First-principles data

GeSiO4 (I-4) | GGA-PBEsol | calculated smallest direct gap: 4.620 eV
Sn3SiGe5C9 (P31m) | HSE06@PBE | calculated smallest direct gap: 2.699 eV
lithium tantalate (LiTaO3) (C2/c), -1% (100) biaxial strain | PBE0@PBE | calculated smallest direct gap: 6.776 eV [experiment: unstrained LiTaO3 (R3c): smallest direct gap = 4.9 eV (298 K)]
PbCaHf2O6 (P4/mmm) | HSE06 | calculated smallest direct gap: 4.288 eV